1. reaction Ru(Me-amd)2(CO)2* + O* → Ru(Me-amd)(CO)2* + CH3NC(CH3)(O)NCH3* on Ru(10-15) precovered with 5.9 O per nm², 1.69 nm² cell, Me-amd: N,N'-dimethylacetamidinate: r2SCAN+rVV10//rev-vdW-DF2 (remark: the same calculation in rev-vdW-DF2 missed its lab check on clean surfaces' barriers; the layer rearranges into a higher form than its reference, and a lower one may exist; the search may have missed a lower arrangement of the layer; the path's real top is probably higher; only an estimate, as no saddle converged) E<sub>act</sub> vs. separately adsorbed reactants 1.31 eV
2. reaction Ir(hfac)(CO)2* + O* → Ir(CF3C(O)CC(CF3)O)(CO)2* + OH* on Ir(211) precovered with 5.5 O per nm², 1.82 nm² cell, hfac: hexafluoroacetylacetonate: RPBE//rev-vdW-DF2 (remark: the layer rearranges into a higher form than its reference, and a lower one may exist; the search may have missed a lower arrangement of the layer) E<sub>act</sub> vs. separately adsorbed reactants 0.75 eV